First-principles data

| formula | symmetry | functional | computed band gap by G0W0 [eV] |
|---|---|---|---|
| BiLiS2 | No. 166 | G₀W₀@r2SCAN | 2.17 |